Formula	Space group	System	Method	Remark	Result
anatase TiO2 with 1 Y for Ti and 1 F for O in 16 formula units	-	lowest arrangement found, stress-free, space group Pm, the ideal anatase cell's axes a ≤ b	PBEsol on r2SCAN+rVV10 geometries	not checked against measurements	mean Ti Born charge Z* parallel to a 6.30 e; ⟨Z*bb⟩ of Ti 6.41 e; Born effective charge along c averaged over all Ti ions 5.60 e; mean Y Born charge Z* parallel to a 3.68 e; ⟨Z*bb⟩ of Y 4.57 e; Born effective charge along c averaged over all Y ions 4.22 e
aqueous species MoO2F3(H2O)⁻	-	singlet with a distorted octahedral ligand arrangement	ωB97M-V/SMD//B3LYP-D4 with no outer waters	-	HOMO eigenvalue -10.999 eV; LUMO eigenvalue (state may have diffuse character) -0.029 eV; implicit-solvent free energy of solvation -272.1 kJ mol⁻¹; molecular dipole moment referenced to the center of mass 5.76 D
ZnTe	F-43m	Fe on Zn's site	DFT-HSE06	this method missed its lab check	highest thermodynamically stable charge state 0.00 e; lower end of the stable charge-state range -1 e
CH3NCH2 on the mixed nickel/silicon-terminated NiSi (111) surface	-	-	detailed balance with unit sticking on RPBE//rev-vdW-DF2	the same calculation in rev-vdW-DF2 missed its lab check on binding energies	log10 of the rate constant for desorption in s⁻¹ at 200 °C 3.5; log10 of the rate constant for desorption in s⁻¹ at 300 °C 6.0; log10 of the rate constant for desorption in s⁻¹ at 400 °C 7.8
gaseous ZnMe(dmae)	-	name: (2-dimethylaminoethoxo)(methyl)zinc	binary-encounter-Bethe (BEB) theory on Hartree-Fock orbitals with an ωB97M-V threshold	not checked against measurements	total electron-impact ionization cross section at 10 eV 0.208 Å²; total electron-impact ionization cross section at 12 eV 0.789 Å²; total electron-impact ionization cross section at 15 eV 2.18 Å²; total electron-impact ionization cross section at 20 eV 5.89 Å²; total electron-impact ionization cross section at 30 eV 11.9 Å²; total electron-impact ionization cross section at 50 eV 17.5 Å²
RuCl(CO) adsorbed on Ru(0001)	-	-	optB88-vdW//rev-vdW-DF2	the same calculation in rev-vdW-DF2 missed its lab check	formation energy E_f with respect to solid ruthenium and gaseous CH4, H2O, HCl and H2 0.21 eV
amorphous indium-gallium oxide (1:5 In:Ga)	-	Ga atom (with a share of the trapped electrons; neighbours O at 1.85, 1.90, 2.04 and 2.31 Å; nearest metal Ga at 2.46 Å; 1.59 Å from the defect) at an O vacancy (charge 0; the missing O was bonded to 3 Ga; nearest metals Ga at 1.5 Å, Ga at 1.6 Å, Ga at 2.2 Å, Ga at 3.5 Å and Ga at 3.9 Å)	HSE06 on r2SCAN geometries	such values missed their lab check; a learned potential made the glass	⁷¹Ga C_Q -26.1 MHz; ηQ 0.85
wz-Al0.75Sc0.25N:Ca,Hf with 8.33% Ca and 8.33% Hf as percentages of all cation sites	-	zero stress, one Al28Sc12Hf4Ca4N48 special quasirandom structure (SQS)	r2SCAN+rVV10	-	longitudinal acoustic velocity along c (open circuit) 7.76 km s⁻¹
m-Hf0.5Zr0.5O2 (space group P21/c) with substitutional La at 6.25% of cation sites and F at 3.12% of anion sites	-	zero stress, one Hf15Zr15La2O62F2 special quasirandom structure (SQS)	r2SCAN+rVV10	not checked against measurements	shortest cell edge in the pseudocubic setting 5.166 angstrom; intermediate-length cell edge in the pseudocubic setting 5.235 angstrom; largest of the three pseudocubic cell lengths 5.317 angstrom
substitutional Zr on the Ta site in amorphous Ta2N	-	averaged over sites	PBEsol on r2SCAN geometries	not checked against measurements; a learned potential made the glass; sites were chosen for an easy hop of the host's atom	energy gained on bringing a Ta vacancy from far away to a neighbouring site 0.63 eV; Em (hop into adjacent Ta vacancy) 0.68 eV; vacancy-hop activation energy relative to Ta self-diffusion (migration barrier difference minus binding energy) -0.71 eV
the gas-phase dissociation SiCl2(NCO) → SiCl2 + NCO	-	-	CCSD(T)//ωB97X-D3(BJ)	not checked against measurements	BDE(0 K) 3.13 eV
amorphous In-Zn oxide (In:Zn = 2:1)	-	O atom (bonded to 2 In and 2 Zn; 3.77 Å from the defect) at interstitial H (charge -1; as a hydroxyl; nearest metals In at 2.3 Å, Zn at 2.3 Å, In at 2.4 Å, In at 2.5 Å and In at 2.9 Å)	LAK on r2SCAN geometries	such values missed their lab check; a learned potential made the glass; it may ionize in a larger cell; metals trap two of the electrons, and in HSE06 such forms are almost never as stable as charge +1; includes a lasting rearrangement of the glass	electric quadrupole coupling constant C_Q of the O-17 nucleus -2.51 MHz
the gas-phase dissociative electron attachment e⁻ + ZrCl3(NEt2) → ZrCl3⁻ + NEt2	-	-	B2GP-PLYP-D3(BJ)//ωB97X-D3(BJ)	not checked against measurements; a ground state's spin is unsure; spin-contaminated	0 K thermochemical threshold energy 2.75 eV
NH2OH + Si(OH)3(OSiF(OH)2) → SiF(OH)2(ONH2) + Si(OH)4 (in water)	-	1 M undissociated species in pure water, implicit solvent only	DLPNO-CCSD(T)/CBS//B3LYP-D4 plus ωB97M-V/SMD solvation	checked against only a few measurements	ΔG of reaction (25 °C) 18.0 kJ mol⁻¹
Rh(001)/P4mm-PbTiO3(001)/Rh(001) junction in short circuit	-	17 cation planes thick, ending in TiO2, fcc Rh strained to fit the film, abrupt single-domain model	r2SCAN+rVV10	not checked against measurements	min. principal electrode strain for lattice matching to the film (tensile > 0) 2.2 %; principal strain ε_max of the electrode constrained to the film lattice (negative if compressive) 2.2 %
aqueous equilibrium [TeO(OH)5]⁻ + C6H8O7 ⇌ [Te(C6H5O7)(OH)4]⁻ + 2 H2O	-	ligand, in any protonation state: citrate	ωB97M-V/SMD//B3LYP-D4 with 12 explicit outer waters	not checked against measurements, and ωB97M-V/SMD's mean absolute error on binding constants is 1.8 log units	logarithm of the equilibrium constant (log_10 K) at 25 °C 1.4; standard Gibbs free energy of reaction at 25 °C -8.2 kJ mol⁻¹